When AlB3NP3 (Amm2, #38) is calculated with PBEsol, the volume is 11.7 Å³/atom.
When Hf3O18Si3Y4 (Cm, #8) (lattice parameters set to Y4Hf3Ti3O18 values) is calculated with r²SCAN, the mean distance to the nearest neighbour is 1.895 Å and the mean distance from the Si site to its 6 nearest neighbours is 1.929 Å.
We ran HSEsol+SOC on Au2Ga2Sr (P4/nmm, #129) (under 1 GPa pressure) and found that its density of states within about 0.2 eV of the Fermi level is 0.348 states/eV per atom.
When C16H10ZnN4S4 (C2) is calculated with rVV10, the density is 1.794 g/cm³, the mean distance to the nearest neighbour is 1.265 Å, the lattice constant a is 22.83 Å, the lattice constant b is 4.864 Å, the lattice constant c is 7.951 Å and the β of the conventional cell is 108.7 °.
When AlGaInTe4 (P-4, #81) (ordering with P-4 symmetry, 67% of pairs unlike) is calculated with PBEsol (remark: doubtful), the energy relative to the I-4 order is 14.94 meV/atom.
We ran PBEsol on IrRh4 (R-3m, #166) and found that its density of states within about 0.2 eV of the Fermi level is 1.205 states/eV per atom, its shear modulus (Hill average) is 187.2 GPa, its Young's modulus (Hill average) is 468.7 GPa, its elastic constant C11 is 593.3 GPa, its elastic constant C12 is 193.0 GPa and its elastic constant C13 is 162.3 GPa.
We ran LDA on Ca2ClCrO3 (P4/nmm, #129) and found that its shear modulus (Hill average) is 57.80 GPa, its Young's modulus (Hill average) is 143.9 GPa, its elastic constant C11 is 230.1 GPa, its elastic constant C12 is 64.99 GPa, its elastic constant C13 is 52.25 GPa and its elastic constant C33 is 107.1 GPa.
When Ni2Sn2Sr (I4/mmm, #139) is calculated with r²SCAN, the volume is 21.5 Å³/atom.